DFT results

crystal; system; method; remark; shortest bond from adsorbate N to surface Hf [angstrom]; largest Si-N bond length change, adsorbed minus free molecule [angstrom]; largest C-N bond length change, adsorbed minus free molecule [angstrom]; largest Si-H bond length change, adsorbed minus free molecule [angstrom]
SiH2(NMe2)2 adsorbed on amorphous HfO2 with 6.7 OH per nm²; coverage 0.84 × 10¹⁴ cm⁻², molecular state; r²SCAN+rVV10; one small patch, and a learned potential made the glass; 2.64; 0.083; 0.033; -0.016